Formula  Space group  Case  Functional  Remark  Isotropic ¹⁷O hyperfine coupling a [MHz]  Axial ¹⁷O hyperfine coupling b (A∥ = a + 2b) [MHz]
Si2N2O  Cmc21  P on Si's site, charge 0, spin 1/2, about C1 symmetry, nucleus: O with 2 Si at 1.61 Å, 3.82 Å from the atom with the most spin  r2SCAN on HSE06 geometries  this charge is never the stable one; in a test radical the isotropic part was over 25% off the all-electron value  -8.62  -0.73